Calculated properties

formula & symmetry & case & functional & remark & result \\
\hline
adsorbate-free Mo(110) & - & Cl atom (bonded to W) of intact adsorbed WCl5, surface coverage 0.89 nm⁻² & r2SCAN on r2SCAN+rVV10 geometries & at best metastable, as a reacted form is lower; a charge-transfer final state, so the main line may lie higher & Bader charge of Cl (with the core hole, counting its charge) 0.01 e; adsorbate's gain of Bader electrons with the core hole (which overstates the charge transfer) 0.86 \\
adsorbate-free Pt(111) & - & Cl atom (bonded to Mo, and to Pt of the surface; Cl-Mo 2.73 Å, Cl-surface Pt 2.34 Å) of intact adsorbed MoO2Cl2, surface coverage 0.94 nm⁻² & r2SCAN on r2SCAN+rVV10 geometries & partly dissociated, with a bond stretched by over 18% & Bader charge of Cl (ground state) -0.42 e; Bader charge of Cl (with the core hole, counting its charge) 0.03 e; adsorbate's gain of Bader electrons with the core hole (which overstates the charge transfer) 0.66 \\
cubic niobium & Im$\bar{3}$m & Cl–vacancy complex, nearest neighbors of Cl: 5 Nb & r2SCAN & - & Bader charge of Cl -0.95 e; Bader volume of Cl 17.7 Å³ \\
am-InGaZnO$_{4}$ with a surface OH concentration of 6.9 per nm² & - & Cl atom (in ClH2OSi; bonded to Si; accepting an H bond from O) of the adsorbed product of the step O-SiHCl2* + H2O → O-SiHCl(OH)* + HCl (earlier: SiHCl3 binds at O-H and loses Cl as HCl), surface coverage 0.86 nm⁻² & r2SCAN on r2SCAN+rVV10 geometries & one small patch, and a learned potential made the glass; the surface is metastable, as it has a lower form; the product may have lower forms & Bader charge of Cl (ground state) -0.78 e; Bader charge of Cl (with the core hole, counting its charge) -0.02 e; adsorbate's gain of Bader electrons with the core hole (which overstates the charge transfer) 0.15 \\
an extra Cl atom in amorphous Ta4N & - & in one cell, at the highest saddle of the easiest endless path, with nearby atoms Ta 2.26, Ta 2.26, Ta 2.40, Ta 2.44 Å away & r2SCAN & a learned potential made the glass & Bader charge of Cl -1.04 e; rough partial volume of Cl 16.7 Å³; largest displacement of a host atom (one of Ta) 0.53 Å \\
HfO$_{2}$(001) (monoclinic, hydroxylated, bridging OH at 7.6 nm⁻²) & - & Cl atom (in Cl5Si2; bonded to Si; Cl-Si 2.04 Å; one of 2 alike) of the adsorbed product of the step O-H* + Si2Cl6 → O-Si(SiCl3)Cl2* + HCl (SiCl3 = trichlorosilyl), surface coverage 0.95 nm⁻² & r2SCAN on r2SCAN+rVV10 geometries & the product may have lower forms & Bader charge of Cl (ground state) -0.73 e; Bader charge of Cl (with the core hole, counting its charge) 0.02 e; adsorbate's gain of Bader electrons with the core hole (which overstates the charge transfer) 0.16; range of the initial-state Cl 2p3/2 shifts over the like atoms (highest less lowest) 0.21 eV \\
bare a-Al$_{2}$O$_{3}$ surface & - & Cl atom (bonded to Al of the surface) of reacted ZrCl4 (split into Cl3Zr (on Al and O) and Cl (on Al)), surface coverage 0.90 nm⁻² & r2SCAN on r2SCAN+rVV10 geometries & one small patch, and a learned potential made the glass; other products may be lower & Bader charge of Cl (ground state) -0.81 e; Bader charge of Cl (with the core hole, counting its charge) -0.01 e; adsorbate's gain of Bader electrons with the core hole (which overstates the charge transfer) 0.13 \\
one chlorine atom introduced into the amorphous W$_{64}$B$_{20}$N$_{16}$ structure & - & in one cell, at the most stable site, with nearby atoms W 2.40, W 2.47, W 2.48, N 2.72, W 2.77 Å away & r2SCAN & a most stable site has a host atom moved to another place, and a lower one may have been missed; a learned potential made the glass & Bader charge of Cl -0.64 e; rough partial volume of Cl 17.9 Å³; largest displacement of a host atom (one of N) 2.38 Å \\
adsorbate-free Ru(0001) & - & Cl atom (bonded to Si, and to Ru of the surface; one of 2 alike) of intact adsorbed SiMeCl3, surface coverage 0.99 nm⁻² & r2SCAN on r2SCAN+rVV10 geometries & at best metastable, as a reacted form is lower & Bader charge of Cl (ground state) -0.73 e; Bader charge of Cl (with the core hole, counting its charge) -0.14 e; adsorbate's gain of Bader electrons with the core hole (which overstates the charge transfer) 0.47 \\
adsorbate-free Ag(111) & - & Cl atom (in Cl4Mo; bonded to Mo, and to Ag of the surface; one of 3 alike) of the adsorbed product of the step MoCl5 → MoCl4* + Cl*, surface coverage 0.87 nm⁻² & r2SCAN on r2SCAN+rVV10 geometries & may be in another magnetic state; the product may have lower forms; may include a change of magnetic state & Bader charge of Cl (with the core hole, counting its charge) -0.01 e; adsorbate's gain of Bader electrons with the core hole (which overstates the charge transfer) 0.69 \\
clean Si(111) 2×2, adatom/rest-atom reconstructed & - & Cl atom (bonded to Si of the surface) of reacted MoO2Cl2 (split into ClMoO2 (on Si) and Cl (on Si)), surface coverage 0.65 nm⁻² & r2SCAN on r2SCAN+rVV10 geometries & the real surface's full reconstruction is left out; other products may be lower; less sure, as electrons probably drifted into a level that the hole pulls down & Bader charge of Cl (with the core hole, counting its charge) -0.04 e; adsorbate's gain of Bader electrons with the core hole (which overstates the charge transfer) 0.25 \\
clean CoSi$_{2}$(111) with the surface stacking sequence Si/Co/Si & - & Cl atom (bonded to W; Cl-W 2.36 Å) of intact adsorbed WCl5, surface coverage 0.91 nm⁻² & r2SCAN on r2SCAN+rVV10 geometries & may be in another magnetic state; at best metastable, as a reacted form is lower; a charge-transfer final state, so the main line may lie higher & Bader charge of Cl (with the core hole, counting its charge) 0.02 e; adsorbate's gain of Bader electrons with the core hole (which overstates the charge transfer) 0.90 \\